Within PBEsol ΔSCF on r2SCAN+rVV10 geometries, a surface Zn atom (bonded to 4 O; 1.7 Å below the adsorbate-free surface's top heavy atom) beside intact adsorbed SiH3(NiPr2) on bare non-crystalline InGaZnO4 (coverage = 0.86/nm2) (remark: its lab check passed, but had no case like this; one small patch, and a learned potential made the glass; partly dissociated, with a bond stretched by over 18%; at best metastable, as a reacted form is lower; a bond of the surface opens) is found to have a binding energy offset of the zinc 2p3/2 photoemission peak from the substrate's own peak of 0.10 eV.
Within HISS, an interstitial Na atom in α-quartz silica (P3221, No. 154) (spin state with total moment 1 μB for defect charge 0 and 0 μB for defect charge -1, metastable form of the defect at charge -1) (remark: one charge is never the lowest (negative U); this method missed its lab check) is found to have an ε(-/0) − Ev of 7.44 eV and an Ec − ε(-/0) of 1.53 eV.